Calculated properties

[r²SCAN+D4] Rh2La4Br3 (P-3m1, No. 164): formation energy from the elements = -1.44 eV per atom
[r2SCAN] Zn2CdO3 (Cc, No. 9): theoretical energy gap = 0.57 eV
[the Bethe-Salpeter equation for an X-ray absorption spectrum (on r²SCAN's bands)] ScSbS3 (P21/m) (remark: at one of S's 3 sites): X-ray absorption cross section at the first maximum of the sulfur K edge from the Bethe–Salpeter equation = 0.31 Mb
[r2SCAN] stannite CuZn2InS4 (I-42m) (remark: without LO-TO splitting): highest phonon wavenumber at q = 0 (without LO–TO splitting) = 337 cm^-1
[r2SCAN] Mg2Ge3O8 (C2/m, No. 12): density ρ = 4.88 g cm⁻³, formation energy ΔEcp relative to the most competing phases = 37 meV/atom, cohesion energy = 5.10 eV per atom
[r2SCAN] Nb5CuSn3 (P63/mcm): percentage of the positive CTE contribution offset by negative-Grüneisen modes at 300 K (r2SCAN) = 0.00 %, mean linear thermal expansion coefficient at 300 K within the full quasi-harmonic approximation (r2SCAN) = 8.5 10⁻⁶/K, Young's modulus times the square of the r2SCAN mean linear thermal expansion coefficient at 300 K = 15.4 J/(m³ K²)
[r²SCANh] Zn3HgS4 (Pmn2_1, No. 31): formation energy from the elements = -0.82 eV per atom
[r2SCAN] NbTiBiO6 (P1, No. 1), (012) slab: γ_surf = 0.84 J/m²